Calculated properties

When Ga1 Zn1 Zr4 (space group I422) is calculated with DFT-PBEsol, the density of states within about 0.2 eV of the Fermi level is 0.824 states/eV per atom, the Drude plasma energy (mean over directions) is 3.010 eV, the Drude plasma energy (in the basal plane) is 2.459 eV, the Drude plasma energy (along c) is 3.884 eV, the resistivity times mean free path, ρλ (mean over directions) is 18.79 10⁻¹⁶ Ω m² and the resistivity times mean free path, ρλ (in the basal plane) is 26.55 10⁻¹⁶ Ω m².

We ran DFT (r2SCAN) on Bi1 In1 Te2 (space group R3̄m) and found that its density is 7.130 g/cm³, its mean distance to the nearest neighbour is 3.209 Å, its lattice constant a is 4.550 Å, its lattice constant c is 22.56 Å and its mean distance from the Bi site to its 6 nearest neighbours is 3.188 Å.

When L12 FePd₃ (under 7.5 GPa) is calculated with PBEsol+DMFT, the largest lasting moment of a d shell in the paramagnet is 2.969 μB and the largest instantaneous moment of a d shell is 3.082 μB.

When I6 Lu1 Sb1 (space group C2) ((001) in-plane biaxial strain of -1%) is calculated with r²SCAN+D3(BJ), the volume is 41.3 Å³/atom.

We ran hybrid DFT (HSE06) on TiRu (space group P4/mmm) and found that its density of states within about 0.4 eV of the Fermi level is 0.166 states/eV per atom.

We ran OFR2 on Ag2 S1 Se3 Si1 Sr1 (space group P1) and found that its mean electron effective mass is 0.23 m_e.

When Cd2 Y1 Zr1 (space group P4/mmm) is calculated with DFT (r2SCAN), the density of states within about 0.4 eV of the Fermi level is 0.836 states/eV per atom and the highest zone-centre vibration of the computed cell is 175.4 cm⁻¹.

We ran GFN1-xTB (tight binding) on In5As4Sb (space group R3m) (at 0.5 GPa) and found that its volume is 29.1 Å³/atom.